DFT results

crystal  space group  case  functional  atomic volume [Å^3/atom]
CdZnSeTe  Pmm2, No. 25  (001) in-plane biaxial strain of +2%  Stillinger-Weber (force field)  28.5
Mn₂Fe₂CoNi₃  P4mm, No. 99  (001) in-plane biaxial strain of +3%  MEAM (force field)  11.8
Na₅InS₄  P2₁/m, No. 11  -  PET-MAD-S 1.6 (machine-learned potential)  23.2
MgCdF₄  Cmmm, No. 65  (001) in-plane biaxial strain of +0.5%  PBEsol  13.2